Calculated properties

HSE run on Si, As–Zn defect pair (AsSi–ZnSi), charge +1, spin 1, about C3v symmetry, nucleus: Si with 4 Si at 2.35 to 2.36 Å, 7.7 Å from the atom with the most spin, mean of 6 alike (remark: the ground state is unsure; probably depends on the cell's size; the isotropic part lacks core polarization) finished: smallest-magnitude principal value of the ²⁹Si hyperfine tensor = 0.00 MHz, ²⁹Si A-tensor principal component of second-largest magnitude = -0.16 MHz, largest-magnitude principal value of the ²⁹Si hyperfine tensor = -3.51 MHz